DFT results

rhombohedral La2SrBaN2O2 (R3m), R3m atomic arrangement with 30% mixed pairs / HSE06 / crystal density: 6.091 g/cm³ / mean nearest-neighbor separation: 2.548 angstrom / cell parameter a: 3.764 angstrom / c lattice constant: 75.03 angstrom
orthorhombic Pt2CrW (Cmmm) / PBEsol (remark: not the ground state) / V/N: 14.3 A^3/atom
orthorhombic FeLuGe2 (Cmcm), under biaxial strain of -1.5% in the (001) plane / HSE06 / strain energy: 1.304 meV/atom / ⟨σ_∥⟩ (tension positive): -0.783 GPa
tetragonal ScLaOTe2 (P4/nmm) / PBEsol / V/N: 25.1 A^3/atom
rhombohedral NiO (R-3m), +1.5% axial strain along [1-100] at fixed cross-section / r²SCAN / maximum local spin moment: 1.563 Bohr magnetons / strain energy: 1.960 meV/atom / applied uniaxial stress (σ > 0 for tension): 5.049 GPa; vs measured: unstrained NiO (rhombohedral, R-3m): ordered moment 2 μB (for Ni, neutron diffraction)
SnC6Si (Amm2), +2% uniaxial strain along [010] / mBEEF / calculated energy gap: 0.00 eV
rhombohedral Hg2Mg2S3Te (R3m) / PET-MAD-S 1.6 (machine-learned potential) / bulk modulus B: 49 GPa
L10 IrNb / PBEsol+DMFT / maximum dynamically screened moment of a d shell in the paramagnetic state: 0.091 Bohr magnetons / largest unscreened (instantaneous) d-shell local moment: 1.714 Bohr magnetons / quasiparticle mass enhancement factor m*/m_b: 1.071